Within a mean-field microkinetic model on RPBE//rev-vdW-DF2 (worse than guessing on published processes), thermal ALD of Rh on the Rh(111) surface from alternating pulses of [RhCl(PF3)2]2 and H2 (doses: 10 Pa for 2 s then 100 Pa for 10 s, with 5 s purges) (remark: this model missed its lab check; self-limited growth) is found to have a net GPC (Rh, 100 °C) of 2.9 atoms/nm², a net GPC (Rh, 200 °C) of 6.5 atoms/nm² and a net GPC (Rh, 300 °C) of 6.8 atoms/nm².
Within LDA, wurtzite GaN doped with 33.3% In on the cation sites ((0001) film at +2% biaxial strain, one quasi-random Ga32In16N48 cell, single domain) (remark: not checked against measurements) is found to have a stiffness tensor element c11 of 279 GPa, a stiffness tensor element c12 of 103 GPa, a stiffness tensor element c13 of 93 GPa, a stiffness tensor element c33 of 296 GPa and a stiffness tensor element c44 of 79 GPa.
An O atom (bonded to 2 Ga and 1 Zn; 2.58 Å from the defect) at an O vacancy (charge +2; the missing O was bonded to 2 In and 1 Ga; nearest metals In at 2.2 Å, Ga at 2.3 Å, Zn at 2.8 Å and In at 3.3 Å) in amorphous InGaZnO4 of low density (4.75 g/cm³) was studied in r2SCAN (remark: such values missed their lab check; a learned potential made the glass; includes a lasting rearrangement of the glass), where its ¹⁷O NMR quadrupolar coupling parameter C_Q equals 5.37 MHz and its EFG asymmetry parameter η equals 0.36.
The reaction SiH2* → Si* + H2(g) (elimination from an adsorbed fragment; the group's H leaves with one of its own H atoms) bridging the two atoms of one dimer (Ge and Ge) on otherwise H-passivated Ge(001)-2×1 surface (2.56 nm² cell) was studied in r²SCAN+rVV10, where its zero-point vibrational energy (ZPVE) correction to the reaction energy for forming the separated products equals -0.15 eV.
wurtzite Al0.67Sc0.33N with La on 8.33% of the cation sites ((0001) film at +3% biaxial strain, one quasi-random Al28Sc16La4N48 cell) was studied in r2SCAN (remark: the same calculation in r2SCAN+rVV10 missed its lab check), where its high-frequency dielectric constant perpendicular to the c axis equals 5.47 and its ion-clamped dielectric constant parallel to c equals 5.66.
NiAl thermal ALD on Al/Ni-terminated NiAl(110) using CpNi(NO) followed by AlH(CH3)2 (doses: 10 Pa for 2 s then 100 Pa for 10 s, with 5 s purges) was studied in a mean-field microkinetic model on optB88-vdW//rev-vdW-DF2 (worse than guessing on published processes) (remark: this model missed its lab check; the model has no sink for the precursor's carbon, so any that stays limits growth; saturation is unsure, as dense layers rebuild the surface; the cycles deposit an excess of the co-reactant's metal, with solid Al2O3 favoured; the co-reactant alone keeps depositing its own metal), where its net GPC (Al, 400 °C) equals 500 atoms/nm² and its net GPC (Ni, 400 °C) equals 0.055 atoms/nm².
formation of cyclo[CH2CH2CH2CH2CH2CH]* and H* from cyclo[CH2CH2CH2CH2CH2CH2]* on the Ni(111) facet was studied in r²SCAN+rVV10//rev-vdW-DF2 (remark: the same calculation in rev-vdW-DF2 missed its lab check), where its activation barrier relative to the adsorbed reactant equals 0.82 eV and its transition-state energy referenced to the vapor-phase reactant equals 0.09 eV.
Within PBE0-D3(BJ)/SMD//B3LYP-D4, the aqueous cleavage of the B-O bond of B(OH)2-OPO(OH)2 (a cluster model of borophosphosilicate glass) by water (helped by H3PO4) (3 further explicit waters, etchant at 1 mol/L, associative path) (remark: this method missed its lab check) is found to have an activation free energy at 25 °C (largest rise from the reactants or any earlier minimum) of 30.4 kJ mol⁻¹ and a log10 of the reaction rate per bond in 1/s from the Eyring equation at 25 °C with 1 M etchant of 7.5.